DFT results

Crystal, Symmetry, Case, measured, Functional, Remark, Result
the gas-phase reaction Ir(mmp)3 → Ir(mmp)2 + mmp, -, mmp: 1-methoxy-2-methyl-2-propoxo, -, a collision-limit estimate on ωB97M(2)//PBE0-D3(BJ), not checked against measurements, upper limit of log10 k∞ (k∞ in s⁻¹) at 200 °C -6.2; upper limit of log10 k∞ (k∞ in s⁻¹) at 300 °C -1.3; upper limit of log10 k∞ (k∞ in s⁻¹) at 400 °C 2.1
Co/Si-terminated CoSi(100) with one Si atom 0.6 Å below the surface replaced by Pt, -, -, -, r²SCAN+rVV10 on rescaled rev-vdW-DF2 geometries, the same calculation in rev-vdW-DF2 missed its lab check on pure metals; the slab may have a lower magnetic state, energy change on moving the impurity to this site from an equivalent site 4.4 Å below the surface -0.68 eV
clean monoclinic HfO₂(1̄11) surface, -, "band of the antisymmetric C-H stretch of CH3 bonded to N (the lower in wavenumber of 2 such; one mode per cell) at the reacting site after the step SiMe3(NMe2) → SiMe3* + NMe2*, 1.3 nm² cell", -, rev-vdW-DF2, such values missed their lab check in r2SCAN+rVV10; the product may have lower forms, harmonic normal-mode frequency 2918 cm-1
"Ti–Au pair (neutral atoms, isolated)", -, "lowest electronic state found, relative to the separate atoms", -, scalar-relativistic ωB97M-V, not checked against measurements, interaction energy at a separation of 0.7 Å 719.1 eV; interaction energy at a separation of 0.8 Å 418.6 eV; interaction energy at a separation of 0.9 Å 252.4 eV; interaction energy at a separation of 1 Å 156.3 eV; interaction energy at a separation of 1.1 Å 98.35 eV; interaction energy at a separation of 1.2 Å 62.42 eV
gaseous Rh(NH2), -, name: amidorhodium, -, ωB97X-D3(BJ), -, ZPE 0.634 eV
"Ru(0001), with a full layer of H in fcc hollows", -, "surface Ru atom (bonded to 4 H and 9 Ru; 0.1 Å above the adsorbate-free surface's top heavy atom) beside adsorbed atomic Br, coverage 0.99 per nm²", -, r²SCAN+rVV10, a bond of the surface opens, shortest Ru–H bond 1.59 Å; length of the longest ruthenium–hydrogen bond 1.80 Å; lower end of the Ru–Ru bond-length range 2.71 Å; longest Ru–Ru bond length 2.74 Å
gaseous titanium tetrabromide (TiBr4), -, "Br atom (bonded to Ti; one of 4 alike), isolated molecule", -, PBEsol ΔSCF on r²SCAN+rVV10 geometries, -, binding energy Eb of the bromine 3d5/2 level with respect to the vacuum level on a scale anchored to one measured peak 76.05 eV; Br 3d5/2 core-electron binding energy shift (ΔCEBE) relative to Br bound to H in an isolated HBr molecule -1.31 eV
gas-phase dissociative ionization e⁻ + TaF5(py) → TaF5⁺ + pyridine + 2 e⁻, -, py: pyridine, -, r²SCAN-D4//ωB97X-D3(BJ), not checked against measurements, thermodynamic threshold (T = 0 K) 14.75 eV
elementary step CHCC* → CHC* + C* on the silicon-terminated (011) surface of PtSi (indexed with b < a < c), -, -, -, harmonic transition-state theory on rev-vdW-DF2, this method missed its lab check on barriers; the surface itself rearranges, "lg(k_fwd/s⁻¹) at 200 °C -13.4; lg(k_fwd/s⁻¹) at 300 °C -8.9; lg(k_fwd/s⁻¹) at 400 °C -5.7; log₁₀(k_−1/s⁻¹), reverse step, per site with θ = 1 for each reacting adsorbate, T = 300 °C 2.1"
Cu(111) (clean surface), -, "reaction RuO4 → RuO3* + O* at a full inhibitor layer of 3-hexyne (bound by hexyne → C6H9* + ½ H2; 2.7 per nm²), less one molecule per cell,, 1.48 nm² cell, gas at 10 Pa", -, transition-state theory on optB88-vdW//r²SCAN+rVV10, not checked against measurements; with estimated vibrations, "Ea(from adsorbed state, 250 °C) in the Arrhenius rate law 0.15 eV; log10 of the rate constant from the adsorbed state in s⁻¹ at 250 °C 11.8; lg(k_rev/s⁻¹), T = 250 °C 11.0; log10 of the site-normalized forward reaction rate in s⁻¹ at 250 °C, treating the reaction as irreversible 4.3"
bare Ru(0001) versus amorphous HfO2 with 6.7 OH per nm², -, "initial uptake of HfCl4 after the inhibitor butanal (100 Pa; a full layer wherever it stays), precursor at 10 Pa", -, transition-state theory on rev-vdW-DF2//r²SCAN+rVV10 (no better than guessing on published processes), "this method missed its lab check on sticking probabilities; first steps on ideal surfaces, not a film's selectivity; one patch of a glass that a learned potential made; this approach missed its lab check on selectivity; uptake on HfO2 is rough; uptake on Ru(0001) is rough", base-10 logarithm of the uptake rate on Ru(0001) relative to HfO₂ at 150 °C -3.2; base-10 logarithm of the uptake rate on Ru(0001) relative to HfO₂ at 250 °C -3.4; base-10 logarithm of the uptake rate on Ru(0001) relative to HfO₂ at 350 °C -3.6
lone nickel atom on a free-standing one-layer 1T-HfSe₂ membrane with one missing Se atom in the top face, -, -, -, HSE06+rVV10 on r²SCAN+rVV10 geometries, the same calculation in r2SCAN+rVV10 missed its lab check, "Eb at the lowest-energy site, relative to the free atom (positive = bound) 3.69 eV; transition-state energy for penetration relative to the free atom -2.72 eV; energy at the global minimum site vs. adatom on the pristine sheet -0.51 eV; relative energy of the pass-through transition state (zero: adatom on pristine sheet) 0.47 eV"
reaction Ti(cyclo[CCHCHCHCH])(N(CH3)2)3* → Ti(N(CH3)2)3* + cyclo[CCHCHCHCH]* on Al-terminated Al3Ti(110), -, -, -, harmonic transition-state theory on r²SCAN+rVV10//rev-vdW-DF2, "the same calculation in rev-vdW-DF2 missed its lab check on barriers; the barrier may be too low, as DFT didn't follow the whole path", "lg(k_fwd/s⁻¹) at 200 °C 7.5; lg(k_fwd/s⁻¹) at 300 °C 8.3; lg(k_fwd/s⁻¹) at 400 °C 8.8; log₁₀(k_−1/s⁻¹), reverse step, per site with θ = 1 for each reacting adsorbate, T = 300 °C 3.5"
substitutional F at the Si site 2.6 Å below the Si/Ti-terminated Ti₅Si₃(0001) surface, -, F relaxes off the site, -, r²SCAN+rVV10 on rescaled rev-vdW-DF2 geometries, "the same calculation in rev-vdW-DF2 missed its lab check on pure metals; the slab may have a lower magnetic state; reference state: run without spin, though it may be magnetic", energy change on moving the impurity to this site from an equivalent site 5.1 Å below the surface -0.22 eV
single Ir adatom at an A-type step on Ir(111) with Ni in every other edge site, -, -, -, transition-state theory on PBEsol, "the same calculation in r2SCAN+rVV10 missed its lab check on barriers; the adatom is metastable, as it's lower once it enters or rearranges the surface; the added element's arrangement is assumed", per-path rate constant for hopping along the foot of the step at 25 °C 2.1e-12 s⁻¹; per-path rate constant for hopping along the foot of the step at 100 °C 1.6e-07 s⁻¹; per-path rate constant for hopping along the foot of the step at 250 °C 0.058 s⁻¹; per-path rate constant for hopping along the foot of the step at 400 °C 71 s⁻¹
Ni₃Si, #221, vacancy on the Ni sublattice (VNi), -, PBEsol + defect scattering theory, not checked against measurements, dρ_0/dc (c → 0) 22.0 μΩ cm per at.%
cyclo[C(CH3)CH2CH2CH2CH2] adsorbed on Rh(111), -, -, -, optB88-vdW//rev-vdW-DF2, "the same calculation in rev-vdW-DF2 missed its lab check; some starts fell apart, so it may be short-lived", "E_f (vs. CH₄(g), H₂(g)) 3.80 eV"
gaseous YHEt2, -, name: diethylhydridoyttrium, -, ωB97M-V without VV10//ωB97X-D3(BJ), -, permanent electric dipole moment 3.02 D
clean Si(001)-2×1 with a single Sb atom immediately beneath the site, -, "reaction Si2H6(g) → Si2H5* + H* (dissociative adsorption) at the two atoms of one dimer (bare Si and bare Si), 2.36 nm² cell", -, transition-state theory on HSE06-D3(BJ)//r²SCAN+rVV10, r2SCAN+rVV10 missed its lab check on barriers; its electronic state is in doubt, "lg(k/s⁻¹), adsorbed state → TS, at 800 °C 10.2; lg(k/s⁻¹), adsorbed state → TS, at 1000 °C 10.5"
2H-WS₂, #194, Cl interstitial defect (Clᵢ), -, r²SCAN+rVV10, -, "shortest Cl–S bond length, q = +1 1.91 Å; shortest Cl–S bond length, q = -1 2.61 Å"
Li₂PdAl, #216, -, -, r2SCAN, not checked against measurements, "open-sheet share of the Fermi surface area 79 %; closed hole pockets, proportion of FS area 21 %"
amorphous In-Ga-Zn-O (In:Ga:Zn = 1:1:4), -, "Zn atom (neighbours O at 1.93, 1.96 and 2.02 Å; nearest metal Zn at 2.99 Å; 2.16 Å from the defect) at an O vacancy (charge +1; the missing O was bonded to 1 In, 1 Ga and 2 Zn; nearest metals Ga at 1.8 Å, Zn at 2.2 Å, In at 2.5 Å, Zn at 2.6 Å and Zn at 3.2 Å)", -, HSE06 on r²SCAN geometries, a learned potential made the glass; this form is never the stable one in HSE06, spin-up minus spin-down s-electron count in the atomic PAW sphere 0.021 electrons; p-projected spin density integrated over the atomic PAW sphere 0.020 electrons; d contribution to the atomic spin moment inside the PAW sphere 0.005 electrons
amorphous In-Ga oxide (In:Ga = 1:2), -, "In atom (neighbours O at 2.19, 2.21, 2.23, 2.28 and 2.30 Å; H at 1.87 Å; nearest metal Ga at 3.14 Å; 1.87 Å from the defect) at interstitial H (charge -1; as H on metal; nearest metals In at 1.9 Å, In at 1.9 Å, Ga at 2.7 Å, Ga at 2.8 Å and Ga at 3.3 Å)", -, r2SCAN, "such values missed their lab check, which had only other elements; a learned potential made the glass; usually not the lowest form at this charge; the sign means little, as η is near 1", quadrupole coupling constant C_Q of ¹¹⁵In 205 MHz; electric field gradient asymmetry parameter 0.95
Al/Sc-terminated Al₃Sc(111) with O in a subsurface interstitial position, -, "the most weakly bound atom of an adsorbed layer of 4.6 O atoms/nm² (4 per cell), with the others left on the surface, most stable site 2.15 to 4.3 Å deep", -, rev-vdW-DF2, -, O height above the topmost atoms of the clean surface -3.15 Å; distance from the oxygen atom to its nearest aluminum neighbor 1.86 Å; distance from the oxygen atom to its nearest scandium neighbor 2.13 Å; nearest-neighbor O–O distance between this atom and the rest of the layer 5.01 Å; Bader net atomic charge Q(O) -1.79 e
inward diffusion of O at the Si-terminated NbSi2(10-12) surface, -, "the most weakly bound atom of an adsorbed layer of 4.9 O atoms/nm² (5 per cell), with the others left on the surface, from its most stable site on the surface to that up to 2.15 Å deep", -, r²SCAN+rVV10 on rescaled rev-vdW-DF2 geometries, not checked against measurements; a lower route may have been missed; the saddle leads to a state with another adatom moved, overall activation energy (no ZPE) 2.06 eV
diamond cubic Si, -, "Re substitutional (ReSi), net spin 1 μB at charge 0 and 0 μB at charge -1", "Si (Fd-3m): defect level below the conduction band = 0.07 eV (single crystal, for Re, acceptor, DLTS)", r2SCAN, this method missed its lab check, acceptor ionization energy (-/0) 0.21 eV; transition level ε(-/0) measured down from the CBM 0.56 eV
gas-phase reaction BH2(OMe) → BH(OMe) + H, -, -, -, a collision-limit estimate on ωB97M(2)//PBE0-D3(BJ), not checked against measurements, upper limit of log10 k∞ (k∞ in s⁻¹) at 200 °C -31.4; upper limit of log10 k∞ (k∞ in s⁻¹) at 300 °C -22.9; upper limit of log10 k∞ (k∞ in s⁻¹) at 400 °C -17.0
"dissociative (e,2e) reaction of gas-phase GeOCl leading to neutral GeO and the Cl⁺ ion", -, -, -, ωB97M-V//ωB97X-D3(BJ), not checked against measurements, thermodynamic threshold (T = 0 K) 14.37 eV
a-Si₃N₄ surface bearing 4.3 NH₂ groups and 4.3 NH groups per nm², -, "reaction N-H* + HfI4 → N-HfI3* + HI at a full inhibitor layer of acetylacetone (enol) (bound by Hacac + NH2* → C5H7O2* + NH3; 3.4 per nm²), less one molecule per cell,, 1.16 nm² cell", -, optB88-vdW//r²SCAN+rVV10, "not checked against measurements; from a constrained structure, not a true saddle; its edge-sharing tetrahedra may be unusually reactive; one patch of a glass that a learned potential made; the slab has a lower form", "transition-state energy relative to the separated reactants 1.39 eV; Ea from the adsorbed state 3.06 eV; TS energy on the inhibited surface relative to that on the uninhibited surface, each at its best site 2.71 eV"
solid Sn(StBu)4, -, "molecular crystal, space group P-421c, 2 formula units per primitive cell", -, r²SCAN+rVV10//rev-vdW-DF2, the same calculation in rev-vdW-DF2 missed its lab check on differences between like compounds, "static energy of sublimation ΔE_sub, phonons and molecular vibrations excluded 136.8 kJ mol⁻¹; ΔH_sub(298 K) 133.3 kJ mol⁻¹"
Mo(110) (bare) against a-Si₃N₄ terminated by NH₂ at 4.3 per nm² and NH at 4.3 per nm², -, "initial uptake of Mo(CO)6 after the inhibitor trimethoxy(phenyl)silane (100 Pa; a full layer wherever it stays), precursor at 10 Pa", -, transition-state theory on r²SCAN+rVV10 (no better than guessing on published processes), "this method missed its lab check on sticking probabilities; first steps on ideal surfaces, not a film's selectivity; one patch of a glass that a learned potential made; the slab has a lower form; this approach missed its lab check on selectivity; uptake on Mo(110) is rough", base-10 logarithm of the uptake rate on Mo(110) relative to Si₃N₄ at 150 °C 11.8; base-10 logarithm of the uptake rate on Mo(110) relative to Si₃N₄ at 250 °C 10.3; base-10 logarithm of the uptake rate on Mo(110) relative to Si₃N₄ at 350 °C 9.3
cubic BAs, #216, "Mg substituting for B (MgB), charge -1, no free-carrier scattering", -, r²SCAN + T-matrix and Boltzmann transport, this method missed its lab check on dopants that give free carriers, "kL (300 K, defect conc. 1e17 cm⁻³) 1410 W/m·K; phonon thermal conductivity at 300 K and a defect density of 1 × 10¹⁸ cm⁻³ 1140 W/m·K; lattice thermal conductivity at 300 K for a defect concentration of 1 × 10¹⁹ cm⁻³ 475 W/m·K; κL at 300 K with 1 × 10²⁰ defects/cm³ 130 W/m·K; κph (T = 300 K, n_def = 1 × 10²¹ cm⁻³) 44.9 W/m·K"